Computed values

Calculations on a free-standing ZrO<sub>2</sub> slab (parent phase: tetragonal P42/nmc, orientation: (100), cation layers: 8) (indexed with a = 3.6 Å, b = 3.6 Å, c = 5.2 Å, coverage of 5 H<sub>2</sub>O per 37 Å² on each surface) with r2SCAN+rVV10 (remark: not checked against measurements) yield a mean cation Bader charge in cation layer 1 (counted from the surface, mean of both faces) of 2.68 e, a mean cation Bader charge in cation layer 2 (counted from the surface, mean of both faces) of 2.70 e, a mean cation Bader charge in cation layer 3 (counted from the surface, mean of both faces) of 2.69 e and a mean cation Bader charge in cation layer 4 (counted from the surface, mean of both faces) of 2.69 e.

With r2SCAN+rVV10, we obtain for a free-standing (111) film of 4 cation layers cut from polar orthorhombic (Pca21) HfO2 (polar axis c, with 4 H2O taken up on each face and 1 × (H⁺ taken off on the positive face and H⁺ added on the negative face) per 45 Å² cell) (remark: not checked against measurements) a mean cation Bader charge in cation layer 1 (counted from the polarization's positive face) of 2.66 e, a mean cation Bader charge in cation layer 2 (counted from the polarization's positive face) of 2.66 e, a mean cation Bader charge in cation layer 3 (counted from the polarization's positive face) of 2.66 e and a mean cation Bader charge in cation layer 4 (counted from the polarization's positive face) of 2.66 e.